Crystal  Space group  Theory  Mean interatomic distance between bromine and its 2 nearest neighbouring atoms [Å]
SrH2PbO2Br2  Cm  DFT-HSE06  2.861
KCdSbBrCl5  P1  DFT-r2SCAN  2.794
Sc2Cl2I3Br  P1  HSE06+D3  2.659
RbCdSbBr3Cl3  P1  DFT-r2SCAN  2.803